Calculated properties

[r²SCAN] amorphous In-Ga-Zn oxide (In:Ga:Zn = 2:1:3), O atom (bonded to 1 In, 1 Ga and 1 Zn; 2.91 Å from the defect) at interstitial H (charge -1; as H on metal; nearest metals Zn at 1.7 Å, In at 2.0 Å, Zn at 3.0 Å, In at 3.0 Å and Zn at 3.5 Å) (remark: not checked against measurements; a learned potential made the glass; usually not the lowest form at this charge; without the cell's charged background, about 0.2 eV higher per unit of positive charge; with the core hole its sign may differ): ΔEB(O 1s, initial state) with respect to the pristine-film O average = 0.01 eV, O 1s BE shift (initial state only, same atom, defective minus pristine) = -0.18 eV